Simulation summary

compound; space group; case; theory; remark; result
NiAl; Pm-3m; Mn on Ni's site at the antiphase boundary on (112), with a shift of 1/2[11-1]; DFT-r2SCAN; not checked against measurements; ΔE_seg (site adjacent to the fault plane, nearest position, negative = segregation favored) -0.628 eV
surface-hydroxylated α-Al2O3(0001) with bridge-bonded OH at an areal density of 15.3 nm⁻²; -; "band of the bend of CH bonded to two C and Hf (mixed with the C-C stretch of CH bonded to two C and Hf; the 4th highest in wavenumber of 8 such; 3 modes per cell) at the reacting site after the step O-H* + Hf(MeCp)2Me(OMe) → O-Hf(MeCp)2(OMe)* + CH4, 1.4 nm² cell"; DFT-PBEsol; "not checked against measurements; the product may have lower forms"; IIR per cell (E ⊥ surface) 4.7 km/mol
moly disilicide; I4/mmm, No. 139; free-standing (001) nanofilm (thickness 1.17 nm), 9 atomic layers, both faces Si-terminated and cut 1.29 Å above the next Mo layer; PBEsol + non-self-consistent spin-orbit coupling on rescaled r2SCAN geometries; -; Fermi-level DOS per atom 0.198 states/(eV atom)
monoclinic hafnium dioxide; P21/c, No. 14; nitrogen incorporated on the oxygen sublattice (N_O), on the O site with 3 Hf neighbours at a mean 2.08 Å, net spin 1 μB at charge +2 and 0 μB at charge +1, in a metastable form at charge +1; DFT-HSE06; "it has rearranged away from the named sites; one charge is never the lowest (negative U); such values missed their lab check"; photoluminescence linewidth at 0 K for recombination of a conduction-band electron with the defect in charge state +2 0.45 eV